triclinic Rb$_{2}$LuGaBrCl$_{5}$ [P1, #1] by TM (remark: doubtful: it includes the strain energy of another functional's geometry) → energy of mixing from Rb2LuGaBr6 and Rb2LuGaCl6 in the R-3 structure -2.464 meV/atom
triclinic Rb$_{2}$LuGaBr$_{5}$Cl [P1, #1] by DFT (PBEsol) (remark: doubtful: the cell and its end members may not have kept one structure) → energy of mixing from Rb2LuGaBr6 and Rb2LuGaCl6 in the R-3 structure -2.167 meV/atom